First-principles data

Q: What does DD-r2SCAN give for the H–H complex (H_i–H_i) in monoclinic hafnium oxide (total magnetic moment 0 μB for q = 0 and 1 μB for q = -1) (remark: one charge is never the lowest (negative U))?
A: The ΔQ in the one-dimensional configuration coordinate diagram (0/-1) is 2.31 amu^½ Å and the maximum ionic displacement between the 0 and -1 charge states is 0.91 Å.

Task: estimate the HISS result for the Sb–Cl complex (Sb_Si–Cl_i) in c-silicon (total magnetic moment 0 μB for q = +2 and 1 μB for q = +1) (remark: one charge is never the lowest (negative U); the pair isn't bound at some charges).
Answer: ΔQ in the one-dimensional configuration coordinate diagram (+2/+1) 2.32 amu^½ Å and maximum ionic displacement between the +2 and +1 charge states 0.36 Å

Task: estimate the HSE06 result for the As–vacancy complex (As_Si–Va_O) in quartz (silica) (P3221) (total spin moment of 1 μB in the +2 charge state and 0 μB in the +1 charge state, with a metastable structure in the +2 charge state).
Answer: ΔQ in the one-dimensional configuration coordinate diagram (+2/+1) 3.11 amu^½ Å and maximum ionic displacement between the +2 and +1 charge states 0.31 Å

Task: estimate the HSE06 result for N on Si's site in β-Si3N4 (P63/m) (net spin 1 μB at charge 0 and 0 μB at charge -1, in a metastable form at charge -1).
Answer: ΔQ in the one-dimensional configuration coordinate diagram (0/-1) 1.32 amu^½ Å and maximum ionic displacement between the 0 and -1 charge states 0.24 Å

Q: What does r2SCAN give for a S-on-Si substitution (S_Si) in 4H-silicon carbide (Si k-site, spin moment 0 μB at q = 0, 1 μB at q = -1, not the ground-state structure at q = 0 but a metastable one)?
A: The ΔQ in the one-dimensional configuration coordinate diagram (0/-1) is 0.85 amu^½ Å and the maximum ionic displacement between the 0 and -1 charge states is 0.12 Å.

Q: What does r2SCAN give for a Ti interstitial defect (Ti_i) in wurtzite gallium nitride (total magnetic moment 1 μB for q = +3 and 2 μB for q = +2)?
A: The ΔQ in the one-dimensional configuration coordinate diagram (+3/+2) is 6.91 amu^½ Å and the maximum ionic displacement between the +3 and +2 charge states is 0.68 Å.